Q: What does r2SCAN+rVV10 give for NiS2 (Pbca)?
A: The theoretical band gap E_g is 0.0 eV.
When NiS2 (Pa-3) is measured, the band gap is 0.27 eV.

Task: estimate the r2SCAN+rVV10 result for MnGeP2 (I-42d).
Answer: formation energy -0.3 eV per atom